With r2SCAN+rVV10 shifted to the HSE06 gap, we obtain for C4H5F2NO2 (P21/c, monoclinic) an onset of direct absorption at 1 per μm of 7.36 eV, a calculated onset above band gap of 0.16 eV, an onset of direct absorption at 10 per μm of 7.47 eV, a direct absorption at 589 nm of 0.00 per μm and an efficiency of an ideal solar cell 0.5 μm thick by direct absorption of 0.0 %.

With r2SCAN, we obtain for Bi7C12Fe8Pr21 (Fm-3m, cubic) a net moment without 4f moments of 0.00 μB per formula unit.

Calculations on C10H22MgN4O16P4 (P-1, triclinic) with r2SCAN+rVV10 yield a nearest neighbours (H–O) of 0.97 Å, a nearest neighbours (N–H) of 1.04 Å, a nearest neighbours (H–C) of 1.07 Å, a nearest neighbours (N–C) of 1.33 Å, a nearest neighbours (C–O) of 1.43 Å and a nearest neighbours (P–O) of 1.50 Å.

With r2SCAN, we obtain for Ba2MgSn6 (P-3m1, trigonal) a mean Bader basin volume (Ba) of 28.7 Å³, a mean Bader basin volume (Mg) of 8.8 Å³ and a mean Bader basin volume (Sn) of 34.7 Å³.

Calculations on CuS4ScSn (Imma, orthorhombic) with r2SCAN yield a mean Bader basin volume (Cu) of 14.5 Å³, a mean Bader basin volume (Sc) of 10.0 Å³, a mean Bader basin volume (Sn) of 14.8 Å³ and a mean Bader basin volume (S) of 25.9 Å³.

With r2SCAN+rVV10 shifted to the HSE06 gap, we obtain for Cs3OAt (P63/mmc) a refractive index at long wavelengths of 1.89, an electronic permittivity of 3.58, a refractive index at 589 nm of 1.97, a birefringence at long wavelengths of 0.026, a birefringence at 589 nm of 0.045 and an onset of direct absorption at 1 per μm of 2.73 eV.

Calculations on CeSe6Tl3Y2 (C2/m, monoclinic) with r2SCAN+rVV10 yield a magnetic moment of 0.08 μB per atom.

Calculations on Au2Ca2Sn (P4/mbm, tetragonal) with r2SCAN yield a reflectance (450 nm) of 53 %, a reflectance (550 nm) of 59 %, a reflectance (633 nm) of 64 % and a reflectance (650 nm) of 65 %.

With r2SCAN, we obtain for MgCuIn (P-62m) a reflectance (450 nm) of 78 %, a reflectance (550 nm) of 73 %, a reflectance (633 nm) of 69 % and a reflectance (650 nm) of 68 %.

With r2SCAN, we obtain for Al2Ca3Pd7 (R-3m, rhombohedral) a width of hyperbolic range of 0.00 eV and a mean interband ε2 from 800 to 2500 nm of 45.

With r2SCAN, we obtain for LaMg10Pd2 (Fmmm, orthorhombic) a colour CIELAB (L*) of 87, a colour CIELAB (a*) of -1, a colour CIELAB (b*) of 7 and a colour CIELAB (C*) of 7.

With r2SCAN, we obtain for AcHN2Re (P4/mmm, tetragonal) a volume of 12.5 Å³ per atom.

With r2SCAN, we obtain for B2HfO6Sr (R-3, rhombohedral) a quadrupole coupling size (Hf) of 353 MHz, a highest NQR line (Hf) of 75.7 MHz, a field gradient Vzz (B) of 2.74 ×10²¹ V/m², a field gradient's asymmetry (B) of 0.00, a quadrupole coupling size (B) of 2.69 MHz and a highest NQR line (B) of 1.34 MHz.

Calculations on CrV(PO4)2 (P1) with r2SCAN+U yield a shear modulus of 63.8 GPa, a Young's modulus of 169 GPa, a Poisson ratio of 0.33, a density of 3.47 g/cm³, a hydrostatic bulk modulus of 161 GPa and a universal anisotropy index of 0.12.

With r2SCAN+rVV10, we obtain for ThSb2 (thorium diantimonide) (P4/nmm, tetragonal) a mean Bader basin volume (Th) of 23.7 Å³ and a mean Bader basin volume (Sb) of 32.3 Å³.

Calculations on AgF6Tl2 (P42/mnm, tetragonal) with HSE06 yield a calculated band gap with spin-orbit coupling of 0.00 eV.